Calculated properties

single gas-phase pair of neutral F and Y atoms, lowest electronic state found, unrestricted calculation
functional: scalar-relativistic r2SCAN
N↑ − N↓ at 0.15 Å separation: 0.00
N↑ − N↓ at 0.2 Å separation: 2
N↑ − N↓ at 0.25 Å separation: 2
N↑ − N↓ at 0.8 Å separation: 2
N↑ − N↓ at 0.9 Å separation: 2
N↑ − N↓ at 1 Å separation: 2

H-passivated Si(111) surface with one H bonded to each top-layer Si, band of the Si-H stretch of SiH bonded to three Si (9 modes per cell), cell covering 1.2 square nanometres
functional: r2SCAN+rVV10
intensity-weighted mean harmonic frequency: 2152 1/cm
Morse-corrected vibrational frequency: 2071 1/cm
vibrational wavenumber in the harmonic approximation with hydrogen exchanged for deuterium: 1548 1/cm